Task: estimate the TASK result for orthorhombic BaGa2B2O7 (space group No. 63) (biaxially strained by -4.5% in the (001) plane).
Answer: computed minimum vertical band gap 6.253 eV

Q: What does MACE-MPA-0 (machine-learned potential) give for orthorhombic LaCo2SiN (space group No. 63)?
A: The lowest optical-branch frequency at the BZ center (negative for an imaginary mode) is 82.96 1/cm.

Q: What does MACE-MPA-0 (machine-learned potential) give for Ba2GeO4 (space group Ama2)?
A: The lowest optical-branch frequency at the BZ center (negative for an imaginary mode) is 38.68 1/cm.

Q: What does PBEsol+DMFT give for rhombohedral Hf2Mo3Fe (space group No. 166)?
A: The maximum long-time d-shell magnetic moment in the paramagnetic phase is 0.778 μB, the max. instantaneous d moment is 1.983 μB and the quasiparticle mass enhancement is 1.476.

Task: estimate the CAM-B3LYP result for BaYSe2H (space group P4/mmm) (on the lattice of BaYSe2F).
Answer: computed minimum vertical band gap 5.531 eV

Q: What does vdW-DF give for cubic Ca6AlSnO2 (space group No. 225) (+3% equibiaxial strain in (001), other strain components zero)?
A: The computed energy band gap is 0.00 eV.

Q: What does HSE06 hybrid DFT give for rhombohedral In6AlP7 (space group No. 160)?
A: The computed minimum vertical band gap is 1.628 eV.

Q: What does r2SCAN+D3(BJ) give for triclinic C4H20B4Cl2N2O6 (space group No. 2)?
A: The volume is 9.3 Å^3/atom.

Task: estimate the GFN1-xTB (tight binding) result for rhombohedral Pb3MgSe4 (space group No. 166).
Answer: G_VRH 31.22 GPa, Young's modulus (Voigt–Reuss–Hill average) 82.99 GPa, C11 113.7 GPa, C12 57.92 GPa, C13 68.45 GPa and C33 113.0 GPa

Q: What does HSE06+D3 give for rhombohedral Sb2S2Se (space group No. 166)?
A: The C33 is 25.05 GPa, the C44 is 9.58 GPa and the ν_VRH is 0.251.

Task: estimate the SCAN+rVV10 result for cubic Ta15Ru (space group No. 221) (at a pressure of 10 GPa).
Answer: density of states within about 0.4 eV of the Fermi energy 1.088 states/eV per atom

Task: estimate the HSE06 hybrid DFT result for rhombohedral Hf2Nb2WC5 (space group No. 160) (biaxially strained by -0.8% in the (0001) plane).
Answer: volume 11.2 Å^3/atom

Q: What does r2SCAN+rVV10 give for trigonal VSn2PtS8 (space group No. 164) (ferromagnetic order)?
A: The a is 3.557 Å, the c-axis lattice parameter is 22.70 Å, the density is 4.942 g/cm^3 and the nearest-neighbor distance averaged over all atoms is 2.477 Å.

Q: What does DFT (PBEsol) give for monoclinic AgZnGaS3 (space group No. 8) (biaxially strained by -1% in the (001) plane)?
A: The elastic strain energy is 1.443 meV atom⁻¹ and the ⟨σ∥⟩ (tension positive) is -0.979 GPa.

Task: estimate the WC result for trigonal Tl2CuNiCl6 (space group No. 164) (remark: doubtful: it includes the strain energy of another functional's geometry).
Answer: enthalpy of formation -0.73 eV/atom

Task: estimate the DFT-LDA result for monoclinic C4H4I2ZnN2 (space group No. 15).
Answer: computed energy band gap 1.49 eV

Q: What does r2SCAN meta-GGA give for tetragonal NaAlSe2 (space group No. 122)?
A: The enthalpy of formation is -1.23 eV/atom.

Q: What does HSE06 hybrid DFT give for CuPtNiGa (space group P4/nmm)?
A: The computed energy band gap is 0.00 eV.

Q: What does r2SCAN meta-GGA give for Co2WGe3 (space group P-4m2)?
A: The bulk modulus B is 179 GPa.

Q: What does r2SCAN meta-GGA give for CoIrCuZn (space group F-43m)?
A: The density of states within about 0.2 eV of the Fermi energy is 0.527 states/eV per atom, the mean Fermi velocity ⟨vF⟩ is 3.974 10⁵ m/s, the spin polarisation near the Fermi level is -40.61 % and the largest local magnetic moment (spin contribution) is 2.100 μB.

Q: What does r2SCAN meta-GGA give for monoclinic CoNiHf3Si4 (space group No. 8)?
A: The density of states within about 0.2 eV of the Fermi energy is 0.486 states/eV per atom.

Task: estimate the DFT-LDA result for cubic RhPdIn2 (space group No. 225).
Answer: density of states within about 0.2 eV of the Fermi energy 0.513 states/eV per atom, mean Fermi velocity ⟨vF⟩ 6.722 10⁵ m/s, G_VRH 30.24 GPa, Young's modulus (Voigt–Reuss–Hill average) 85.71 GPa, energy per atom referenced to form 1 in space group P4/mmm 6.62 meV atom⁻¹ and ν_VRH 0.417

Task: estimate the DFT (PBEsol) result for tetragonal Sc2TiCu (space group No. 123) (-1.5% uniaxial strain parallel to [001]).
Answer: density of states within about 0.2 eV of the Fermi energy 1.126 states/eV per atom, mean Fermi velocity ⟨vF⟩ 2.493 10⁵ m/s, elastic strain energy 0.628 meV atom⁻¹ and longitudinal stress in uniaxial tension (+) or compression (−) -0.839 GPa

Q: What does PET-OMat-S (machine-learned potential) give for monoclinic ordered CsRbAuP0.5As0.5 (space group No. 6) (remark: without LO-TO splitting)?
A: The top zone-centre optical mode is 279 1/cm.

Task: estimate the mTASK result for tetragonal SrCu2SiS4 (space group No. 113).
Answer: density of states within about 0.4 eV of the Fermi energy 0.497 states/eV per atom

Q: What does HSE06 hybrid DFT give for tetragonal K2NaLaF6 (space group No. 127)?
A: The enthalpy of formation is -3.37 eV/atom.

Q: What does M06-2X give for trigonal BeCdHgTe3 (space group No. 156)?
A: The computed energy band gap is 3.52 eV.

Q: What does r2SCAN meta-GGA give for trigonal BaYCu2Ga2 (space group No. 164) (uniaxial ε_[1-100] = +2.4%, ε⊥ = 0)?
A: The nearest-neighbor distance averaged over all atoms is 2.824 Å, the shortest bond length from Ba to its first coordination sphere is 3.606 Å and the maximum first-shell bond length around barium is 3.917 Å.

Task: estimate the DFT-LDA result for hexagonal Ar (space group No. 194) (at a pressure of 8 GPa).
Answer: volume 21.2 Å^3/atom

Task: estimate the DFT-LDA result for SiGe3 (space group P3m1) (+3% biaxial strain in the (0001) plane).
Answer: volume 22.3 Å^3/atom

Task: estimate the r2SCAN+D3(BJ) result for rhombohedral HfSn2Se6 (space group No. 148) (biaxially strained by +1% in the (0001) plane).
Answer: volume 26.6 Å^3/atom

Q: What does HSE06 hybrid DFT give for tetragonal Ni7Al (space group No. 139)?
A: The density of states within about 0.2 eV of the Fermi energy is 0.264 states/eV per atom, the spin polarisation near the Fermi level is -4.78 % and the largest local magnetic moment (spin contribution) is 1.004 μB.